Computed values

| Crystal | System | Method | Remark | ETS relative to the separated reactants [eV] | Surface reaction barrier starting from the adsorbed state [eV] | E(adsorbed products) − E(separated reactants) [eV] |
|---|---|---|---|---|---|---|
| a-SiO2 slab with 4.1 surface OH per nm² | reaction O-H* + MoO2Cl2 → O-MoO2Cl* + HCl at a full inhibitor layer of 1,3-dimethylimidazol-2-ylidene (bound by IMe + H* → C5H9N2*; 0.7 per nm²), 1.45 nm² of surface per supercell | rev-vdW-DF2//r²SCAN+rVV10 | not checked against measurements; one patch of a glass that a learned potential made; the slab has a lower form | -0.04 | 1.22 | -0.18 |